DFT results

Crystal	Case	Functional	Scissile In–C bond distance [Å]	Indium-carbon bond order from Mayer analysis for the bond that the reaction breaks	Scissile B–H bond distance [Å]	Boron-hydrogen bond order from Mayer analysis for the bond that the reaction breaks	d(In–H) for the bond formed by the reaction [Å]	Mayer bond order of the In–H bond formed in the reaction
intermediate complex in the ligand exchange InH(CH3)2 + BH3 → InH2(CH3) + BH2CH3 in the gas phase	singlet state, after bond formation but before bond cleavage	ωB97X-D3(BJ)	2.51	0.25	1.32	0.56	1.90	0.38